First-principles data

The reaction La-O + NH3 → La-NH2 + H-O of one molecule with one La-O bond in La₂O₃ in the amorphous state (at one 3.6 Å bond picked for a low transition state and for a low product, with the attacked La bonded to 6 O, and the leaving O to 4 La at angles of 75°, 89°, 133° and 148° to the bond, in the product) was studied in r²SCAN+rVV10 (remark: a learned potential made the glass; other bonds change too; the molecule falls apart with no barrier; the attacked bond doesn't fully break), where its leaving-group distance d(La–O_lg) at the attacked La equals 3.40 angstrom, its distance from the molecule-derived N to the attacked La site equals 2.60 angstrom, its d(N_molecule–H_transferred) equals 1.81 angstrom and its leaving O–transferred H separation equals 0.99 angstrom.